## reaction Ir(MeCp)(chd)* → Ir(chd)* + (MeCp)* on Ir(111), chd: 1,3-cyclohexadiene
optB88-vdW//rev-vdW-DF2 results
remark: this method puts whole depositions too far uphill
ΔrE for separately adsorbed species: -2.81 eV

## dissociation of adsorbed MoO₂Cl₂ into adsorbed MoO₂Cl and Cl on NH-precovered Mo(110) (7.1 NH per nm²), surface cell area 1.12 nm²
harmonic transition-state theory on RPBE//rev-vdW-DF2 results
remark: the layer rearranges into a higher form than its reference, and a lower one may exist; an adsorbed state may be short-lived; it may split as it lands; the layer has a lower arrangement that the search missed; the search may have missed a lower arrangement of the layer; may be too fast, as any rise to the separated fragments isn't counted
log10(k1/s⁻¹), forward step, T = 200 °C: 11.1
log10(k1/s⁻¹), forward step, T = 300 °C: 11.4
log10(k1/s⁻¹), forward step, T = 400 °C: 11.7

## quartz (silica) (P3₂21, trigonal), K at an interstitial site, net magnetization 1 μB (q = 0), 0 μB (q = -1), metastable geometry for q = 0
HISS results
remark: one charge is never the lowest (negative U); this method missed its lab check
(-/0) CTL above the VBM: 6.30 eV
(-/0) CTL below the CBM: 2.67 eV

## cleavage of surface-bound HI into adsorbed H and I atoms on the Al-terminated (110) facet of γ-TiAl
rev-vdW-DF2 results
remark: this method missed its lab check; the path may rise further; only an estimate, as no saddle converged
activation energy from the adsorbed reactant: 0.08 eV
transition-state energy relative to the gas-phase reactant: -0.22 eV

## underdense amorphous InGaZnO₄ of density 5.53 g/cm³, O atom (neighbours Ga at 1.87 Å (which has 4 O), Zn at 1.95 Å (3 O), Zn at 2.05 Å (4 O), In at 2.38 Å (6 O); 3.64 Å from the defect) at an O vacancy holding one H (charge -1; as H on metal; the missing O was bonded to 1 Ga and 2 Zn; nearest metals Ga at 1.8 Å, Zn at 2.1 Å, Zn at 2.6 Å, In at 2.9 Å and Ga at 3.1 Å)
LAK ΔSCF on r2SCAN geometries results
remark: not checked against measurements; a learned potential made the glass; the structure isn't a minimum in HSE06; it may ionize in a larger cell; metals trap two of the electrons, and in HSE06 such forms are almost never as stable as charge +1; includes a lasting rearrangement of the glass; without the cell's charged background, about 0.2 eV higher per unit of positive charge
O 1s binding energy relative to the average for oxygen in the defect-free film: 0.44 eV

## (010)-oriented monoclinic HfO₂ between (110)-oriented tungsten electrodes with an additional 5.6 oxygen atoms per square nanometre, O atom (bonded to 4 Hf at 2.12 to 2.25 Å; 4.4 Å into the monoclinic HfO2(010) from the electrode's outer plane) in a stack
r2SCAN meta-GGA results
remark: one small model of the interface
q_Bader(O) in the ground state: -1.37 e
number of extra electrons on the core-ionised atom in bands within approximately 1 eV of the Fermi level: 0.00

## hydroxylated h-La₂O₃(0001) with 10.0 OH/nm², reaction OH* + EtSH → SEt* + H2O (surface group's replacement), 1.20 nm² surface cell
r2SCAN+rVV10 results
remark: not checked against measurements; the product isn't quite the equation's
energy of reaction between isolated reactants and isolated products: -0.22 eV
reaction energy to the adsorbed product state, referenced to the separated reactants, before desorption: -0.85 eV
product desorption energy: 0.63 eV

## bixbyite indium oxide, In-site Au, charge +2, on the In site with 6 O at 2.18 Å, atom: In with 6 O at 2.11 to 2.29 Å, 3.4 Å from the defect
r2SCAN meta-GGA results
In Bader charge q (ground state): 1.93 e
Δq_Bader(In) relative to the pristine bulk: 0.00 e

## anatase TiO2 with 1 Al for Ti and 1 Ta for Ti in 16 formula units, lowest arrangement found, stress-free, space group Pmm2
r2SCAN+rVV10 results
remark: not checked against measurements
smallest unit-cell parameter: 3.773 Å
intermediate lattice parameter: 3.775 Å
largest of the lattice constants a, b and c: 9.537 Å
formula unit volume Vfu: 33.97 Å^3
largest displacement magnitude u_max from ideal positions: 0.09 Å

## the gas-phase dissociative electron attachment e⁻ + TiMe → Ti + CH3⁻
PBE0-D3(BJ)//ωB97X-D3(BJ) results
remark: not checked against measurements; a ground state's spin is unsure
thermochemical onset at 0 K: 2.56 eV

## gas-phase dissociative electron attachment e⁻ + Si(CH2tBu)Cl3 → Si(CH2tBu)Cl2⁻ + Cl
ωB97M-V//ωB97X-D3(BJ) results
remark: not checked against measurements
thermochemical onset at 0 K: 2.51 eV

## gas-phase reaction SbMe2(iBu) → SbMe2 + iBu
PBE0-D3(BJ) results
reaction enthalpy for bond cleavage at 298 K: 231.3 kJ mol⁻¹
entropy change of the reaction at 298 K and 1 bar: 189 J/(mol K)

## bare Cu(111), reaction [C2H5O]* + Hf(NMe2)4 → NMe2* + [C2H5O]Hf(NMe2)3 (Hf(NMe2)4 = tetrakis(dimethylamido)hafnium) at a full inhibitor layer of ethanol (bound by EtOH → C2H5O* + ½ H2; 4.7 per nm²), 1.48 nm² cell, gas at 10 Pa
transition-state theory on rev-vdW-DF2//r2SCAN+rVV10 results
remark: not checked against measurements; from a constrained structure, not a true saddle; the separated products may be too high; with estimated vibrations
lg(r_net / s⁻¹) per site, competing pathways excluded, T = 150 °C: -8.3
lg(r_net / s⁻¹) per site, competing pathways excluded, T = 250 °C: -7.7
lg(r_net / s⁻¹) per site, competing pathways excluded, T = 350 °C: -7.3

## interstitial N at the Si-terminated NiSi₂(111)/Si-terminated 3C-SiC(111) coincidence interface, A = 1.13 nm² per solute, coincidence lattice of 9:13 surface meshes, azimuthal rotation 13.9°, SiC strained by 2.9% and 2.9%
DFT (PBEsol) results
remark: the same calculation in r2SCAN missed its lab check; an idealized interface, with no sites tried inside the SiC; the conductor would break within itself first; includes a transfer of charge that parted faces wouldn't have
solute-induced change in the work of separation per solute atom in the Rice-Wang model, solute on the SiC side after fracture (negative = embrittling): -1.13 eV

## gas-phase reaction Ga(iPr)3 → GaH(iPr)2 + propene
ωB97M-V//PBE0-D3(BJ) results
remark: this method missed its lab check
enthalpy of activation, ΔH‡, at T = 298 K for one step: 136.2 kJ mol⁻¹
activation Gibbs energy ΔG‡ at 298 K and 1 bar for a single step: 139 kJ mol⁻¹
activation Gibbs energy ΔG‡ at 500 K and 1 bar for a single step: 140 kJ mol⁻¹
activation Gibbs energy ΔG‡ at 700 K and 1 bar for a single step: 141 kJ mol⁻¹

## surface reaction CH₃CH₂CH₃_ads → CH₃CH₂CH₂_ads + H_ads on C54-type TiSi₂(131) terminated by both Si and Ti atoms (axis convention a < b < c)
RPBE//rev-vdW-DF2 results
remark: the barrier may be too low, as DFT didn't follow the whole path
activation energy from the adsorbed reactant: 1.11 eV
transition-state energy relative to the gas-phase reactant: 1.07 eV